Calculated properties

Formula  Symmetry  Case  Theory  Remark  E_f [eV]
CsVP2S7  C2  neutral S-on-P antisite defect, vs. pure elements, 33 atoms/cell  r2SCAN+D3(BJ)  doubtful: it includes the strain energy of another functional's geometry  2.79
Sc4AuGa3  Pmm2  neutral vacant Sc site (next to 1 Au and 6 Ga), vs. pure elements, 32 atoms/cell  PET-OMat-S (machine-learned potential)  -  2.28
In4Ga4PSb7  Pm  neutral P-on-Sb antisite defect (site 4 of 7), vs. pure elements, 32 atoms/cell  PET-MAD-S 1.6 (machine-learned potential)  -  -0.12
CsIn3  F222  neutral In vacancy (6-fold site), 24-atom cell, In-rich  HSE  doubtful: it includes the strain energy of another functional's geometry  1.16
ordered Mg0.5Zn0.5S  I-42d  neutral vacant Zn site, vs. pure elements, 32 atoms/cell  PET-OMat-S (machine-learned potential)  -  4.43
InGa2Al2N5  Imm2  neutral In-on-Al antisite, 30-atom cell, from the pure elements  GGA-PBEsol  -  3.38
Nb3Ru  Pm-3n  neutral C interstitial, supercell size: 32 atoms, chemical potential limit: Ru-rich  GGA-PBEsol  -  1.05
Ga5N2P2Sb  Cm  neutral vacant Ga site (site 3 of 5), vs. pure elements, 30 atoms/cell  HSE  doubtful: it includes the strain energy of another functional's geometry  2.93